Simulation summary

1. Si0.5Ge0.5(100)-(2×1), with one H on each dimer atom, surface Si atom (bonded to H, Si and Ge, and to O of the adsorbate; level with the adsorbate-free surface's top heavy atom) beside reacted SOCl2 (split into ClOS (on Si) and Cl (on Ge)), coverage 0.82 per nm²: HSE06 ΔSCF on r2SCAN+rVV10 geometries (remark: its lab check passed, but had no case like this; one random arrangement of the alloy; other products may be lower) Si 2p3/2 XPS binding energy referred to the vacuum level of the surface before adsorption and calibrated to a single measured peak 104.99 eV, ΔBE(Si 2p3/2) vs. the substrate peak 0.99 eV
2. β-Si3N4 (0001) facet functionalized with NH2 at 6.0/nm² and NH at 6.0/nm², Si atom (in ClHSi; bonded to H and Cl, and to 2 N of the surface) of the adsorbed product of the step N-H* + N-SiHCl2* → (N)2SiHCl* + HCl (earlier: SiHCl3 binds at N-H and loses Cl as HCl), 0.67 nm⁻² coverage: PBEsol ΔSCF on r2SCAN+rVV10 geometries (remark: its lab check passed, but had no case like this; the product may have lower forms) Si 2p3/2 XPS binding energy referred to the vacuum level of the surface before adsorption and calibrated to a single measured peak 105.32 eV, ΔBE(Si 2p3/2) vs. the substrate peak 0.77 eV
3. (101)-oriented α-cristobalite SiO2 with a single-silanol surface concentration of 4.9 × 10¹⁴ cm⁻², Si atom (in a molecule with no bond to the surface; bonded to 2 H and 2 N) of intact adsorbed SiH2(NEt2)2, 0.61 nm⁻² coverage: HSE06 ΔSCF on r2SCAN+rVV10 geometries (remark: its lab check passed, but had no case like this) Si 2p3/2 XPS binding energy referred to the vacuum level of the surface before adsorption and calibrated to a single measured peak 106.64 eV, ΔBE(Si 2p3/2) vs. the substrate peak -2.05 eV
4. clean (010) face of orthorhombic NiSi (Pnma, shortest axis b), surface Si atom (bonded to 4 Ni and Si, and to Al of the adsorbate; 0.2 Å above the adsorbate-free surface's top heavy atom) beside reacted AlMe2(OiPr) (split into C4H10AlO (on Ni and Si) and CH3 (on Si)), 0.44 nm⁻² coverage: PBEsol ΔSCF on r2SCAN+rVV10 geometries (remark: its lab check passed, but had no case like this; the thin slab distorts; the surface is metastable, as it has a lower form; other products may be lower) BE(Si 2p3/2) relative to the Fermi edge with single-line experimental calibration 98.99 eV, ΔBE(Si 2p3/2) vs. the substrate peak -0.77 eV
5. adsorbate-free Si(100) with buckled Si-Si dimers in a p(2×2) arrangement, surface Si atom (bonded to 3 Si, and to O of the adsorbate; 0.3 Å below the adsorbate-free surface's top heavy atom) beside reacted HCOOH (split into CHO2 (on Si) and H (on Si)), 0.85 nm⁻² coverage: r2SCAN ΔSCF on r2SCAN+rVV10 geometries (remark: other products may be lower) Si 2p3/2 XPS binding energy referred to the vacuum level of the surface before adsorption and calibrated to a single measured peak 105.17 eV, ΔBE(Si 2p3/2) vs. the substrate peak 0.93 eV, initial-state component of the Si 2p3/2 binding energy shift with respect to the substrate line 0.61 eV, Si 2p3/2 final-state shift vs. the substrate line 0.32 eV
6. pristine CoSi2(111) terminated by a complete Si–Co–Si triple layer, surface Si atom (bonded to 3 Co and 3 Si, and to O of the adsorbate; 0.1 Å below the adsorbate-free surface's top heavy atom) beside intact adsorbed EtCOOH, 0.91 nm⁻² coverage: RPBE ΔSCF on r2SCAN+rVV10 geometries (remark: its lab check passed, but had no case like this; at best metastable, as a reacted form is lower) BE(Si 2p3/2) relative to the Fermi edge with single-line experimental calibration 99.80 eV, ΔBE(Si 2p3/2) vs. the substrate peak 0.30 eV
7. pristine Cu(111), Si atom (bonded to 2 Cl, and to 3 Cu of the surface) of intact adsorbed SiCl2, 1.14 nm⁻² coverage: PBEsol ΔSCF on r2SCAN+rVV10 geometries (remark: its lab check passed, but had no case like this; at best metastable, as a reacted form is lower) BE(Si 2p3/2) relative to the Fermi edge with single-line experimental calibration 100.51 eV
8. pristine Ir(111), Si atom (bonded to H and 3 Cl, and to Ir of the surface) of intact adsorbed SiHCl3, 0.98 nm⁻² coverage: r2SCAN ΔSCF on r2SCAN+rVV10 geometries (remark: its lab check passed, but had no case like this; partly dissociated, with a bond stretched by over 18%; at best metastable, as a reacted form is lower) BE(Si 2p3/2) relative to the Fermi edge with single-line experimental calibration 100.93 eV